First-principles data

When La4MoS2SeTe8 (Cm, No. 8) is calculated with mBEEF (remark: doubtful: it includes the strain energy of another functional's geometry), the mixing enthalpy with respect to Amm2 La2SeSTe4 and Amm2 La2MoSTe4 is 7.731 meV per atom.
When a (11-20)-oriented Al3Cu3Ir2 surface (P3m1, No. 156) (thickness t = 10.4 Å) is calculated with hybrid DFT (HSE06) (remark: doubtful: it includes the strain energy of another functional's geometry), the surface energy per unit area is 1.65 J/m².
When a (001)-oriented S2Se2Y3 surface (C2/m, No. 12) (thickness t = 6.8 Å) is calculated with DFT-PBEsol, the surface energy per unit area is 0.54 J/m².
We ran SevenNet-0 (machine-learned potential) on a (001)-oriented LaO3 surface (Cmcm, No. 63) (thickness t = 10.4 Å) and found that its surface energy per unit area is 0.25 J/m².
We ran DFT (r2SCAN) on a (100)-oriented CuGaO3SSr2 surface (P4/nmm, No. 129) (thickness t = 5.8 Å) and found that its surface energy per unit area is 1.01 J/m².
We ran DFT-PBEsol on a neutral vacant Zn site in Co4ScZn (F-43m, No. 216) (24 atoms/cell) and found that its average DOS within approximately ±0.4 eV of the Fermi level is 1.203 states/eV per atom, its spin polarization near the Fermi level is -53.62 %, its M_tot per cell is 17.8 μ_B and its maximum local spin moment is 1.304 μ_B.
When Ge substituting for Tl in Tl2Pt2O7 (Fd-3m) (1 in 8) is calculated with DFT (r2SCAN), the unit-cell edge length a is 10.18 Å, the doped-site bond distance d_avg, averaged over the 8 nearest neighbours is 2.304 Å and the relative change in mean atomic volume is -0.248 %.
We ran DFT-PBEsol on a (11-20)-oriented CuGaMn surface (P-6m2, No. 187) (thickness t = 6.1 Å) and found that its E_vac − E_F is 4.64 eV.
We ran hybrid DFT (HSE06) on Fe replacing Pt (next to 8 Pt and 4 Y) in MnPt6Y (P4/mmm, No. 123) (1-in-24 replacement) and found that its average DOS within approximately ±0.4 eV of the Fermi level is 0.464 states/eV per atom, its spin polarization near the Fermi level is -7.19 %, its M_tot per cell is 26.59 μ_B and its maximum local spin moment is 4.411 μ_B.
When Sc replacing Sr in infinite-layer CuO2Sr (1-in-8 replacement) is calculated with TM (remark: doubtful: it includes the strain energy of another functional's geometry), the substitutional energy is -1.54 eV.
We ran DFT (r2SCAN) on HfMoO16Zr6 (I222, No. 23) and found that its enthalpy of formation is -3.52 eV/atom.
We ran hybrid DFT (HSE06) on a neutral vacant Ag site (site 3 of 3) in Ag3CuIn8 (P422, No. 89) (24 atoms/cell) and found that its average DOS within approximately ±0.4 eV of the Fermi level is 0.357 states/eV per atom.